Calculated properties

L12 PtNi3; PBEsol; computed band gap: 0.00 eV
NbNi [#123]; HISS+SOC; computed band gap: 0.00 eV
(1 0 0) BaHfWN4 surface [#11], 10.8 Å thick film; HSE12; computed band gap: 2.67 eV
ordered Sn0.25Ge0.625Si0.125 [#1]; rev-vdW-DF2; computed band gap: 0.00 eV
(1 1 0) CrFeSi surface [#216], 13.1 Å thick film; HSE06; computed band gap: 0.00 eV
HfO2 [Pbcn]; HSE06; computed band gap: 6.41 eV [expt.: HfO2 (monoclinic, P21/c): band gap = 5.8 eV]
Y2TiMnGa2B [#8]; PBEsol; computed band gap: 0.00 eV
(1 0 0) Mg3S2Se surface [#71], 7.4 Å thick film; HSE12s; computed band gap: 2.59 eV
(1 1 0) Sr2PbO4-type Cd2SnO4 surface, 9.7 Å thick film; r2SCAN; computed band gap: 0.34 eV
(1 0 1) Ta2Ru surface [#123], 12.1 Å thick film; HSE06; computed band gap: 0.00 eV
Ti2Ru [Cmcm], (010) surface, 6.6 Å film; HSE06; computed band gap: 0.00 eV
Zr4Ti2Ge3 [#38]; r2SCAN; computed band gap: 0.00 eV